We ran r2SCAN meta-GGA on AlCoPu [P-62m, No. 189] and found that its density ρ is 10.45 g/cm³, its decomposition energy (negative if stable) is 87 meV atom⁻¹, its cohesive energy E<sub>c</sub> is 4.15 eV atom⁻¹ and its D(E<sub>F</sub>) is 1.05 per eV per atom. When CoLaSb<sub>2</sub> [P4/nmm, No. 129] is calculated with r2SCAN meta-GGA, the density ρ is 7.42 g/cm³. When orthorhombic SnTi<sub>3</sub> is calculated with r2SCAN meta-GGA, the density ρ is 6.04 g/cm³, the decomposition energy (negative if stable) is -52 meV atom⁻¹, the cohesive energy E<sub>c</sub> is 4.67 eV atom⁻¹ and the D(E<sub>F</sub>) is 0.55 per eV per atom. In experiments on SnTi3 (P63/mmc), the density is 6 g/cm³. When As<sub>2</sub>Be<sub>4</sub>Te [I-4m2, No. 119] is calculated with r²SCAN+rVV10, the density ρ is 4.44 g/cm³, the decomposition energy (negative if stable) is 27 meV atom⁻¹ and the cohesive energy E<sub>c</sub> is 3.68 eV atom⁻¹. When Ba<sub>3</sub>Nb<sub>4</sub>O<sub>12</sub> [P4/mmm, No. 123] is calculated with r2SCAN meta-GGA, the density ρ is 6.08 g/cm³, the decomposition energy (negative if stable) is 21 meV atom⁻¹, the cohesive energy E<sub>c</sub> is 6.57 eV atom⁻¹ and the D(E<sub>F</sub>) is 0.20 per eV per atom. When Al<sub>3</sub>Re<sub>3</sub>Ru<sub>2</sub>V<sub>2</sub> [P4/mmm, No. 123] is calculated with r2SCAN meta-GGA, the density ρ is 11.48 g/cm³, the decomposition energy (negative if stable) is 58 meV atom⁻¹, the cohesive energy E<sub>c</sub> is 6.04 eV atom⁻¹ and the D(E<sub>F</sub>) is 0.44 per eV per atom. When kagome FeSn is calculated with r2SCAN meta-GGA, the density ρ is 7.89 g/cm³, the decomposition energy (negative if stable) is 69 meV atom⁻¹, the cohesive energy E<sub>c</sub> is 3.89 eV atom⁻¹ and the D(E<sub>F</sub>) is 0.45 per eV per atom. We ran r2SCAN meta-GGA on Cd<sub>2</sub>Lu<sub>3</sub>Mg<sub>2</sub>Y [P-4m2, No. 115] and found that its density ρ is 7.29 g/cm³, its decomposition energy (negative if stable) is 9 meV atom⁻¹, its cohesive energy E<sub>c</sub> is 3.03 eV atom⁻¹ and its D(E<sub>F</sub>) is 0.84 per eV per atom. We ran DFT (PBE) on La<sub>6</sub>O<sub>12</sub>W [R-3, No. 148] and found that its density ρ is 6.51 g/cm³, its decomposition energy (negative if stable) is -9 meV atom⁻¹ and its cohesive energy E<sub>c</sub> is 7.00 eV atom⁻¹. When O<sub>4</sub>SZn [I-4, No. 82] is calculated with DFT (PBE), the density ρ is 2.80 g/cm³, the decomposition energy (negative if stable) is -62 meV atom⁻¹ and the cohesive energy E<sub>c</sub> is 4.19 eV atom⁻¹. In experiments on O4SZn (Pnma), the cohesive energy is 2389 kJ/mol (enthalpy of atomisation at 298.15 K). In experiments on O4SZn (zinkosite, Pnma), the density is 3.883 g/cm³ (298 K). When Ba<sub>2</sub>CrO<sub>6</sub>Ru [R-3m, No. 166] is calculated with r2SCAN meta-GGA, the density ρ is 6.57 g/cm³, the decomposition energy (negative if stable) is 10 meV atom⁻¹ and the cohesive energy E<sub>c</sub> is 5.50 eV atom⁻¹. When Cl<sub>3</sub>HO<sub>3</sub>S<sub>2</sub> [P1, No. 1] is calculated with r²SCAN+D4, the density ρ is 2.06 g/cm³ and the decomposition energy (negative if stable) is 232 meV atom⁻¹. We ran r2SCAN meta-GGA on MgSnP2 [P41212] and found that its density ρ is 3.25 g/cm³, its decomposition energy (negative if stable) is 64 meV atom⁻¹ and its cohesive energy E<sub>c</sub> is 3.29 eV atom⁻¹. When PBr6Cl11 [R3] is calculated with r²SCAN+D3, the density ρ is 2.85 g/cm³. We ran r2SCAN meta-GGA on C<sub>4</sub>Sc<sub>3</sub>Zn [Immm, No. 71] and found that its density ρ is 4.41 g/cm³, its decomposition energy (negative if stable) is 46 meV atom⁻¹, its cohesive energy E<sub>c</sub> is 5.95 eV atom⁻¹ and its D(E<sub>F</sub>) is 0.23 per eV per atom. We ran DFT (PBE) on Heusler GaRu<sub>2</sub>V and found that its density ρ is 9.84 g/cm³, its cohesive energy E<sub>c</sub> is 5.83 eV atom⁻¹ and its D(E<sub>F</sub>) is 0.19 per eV per atom.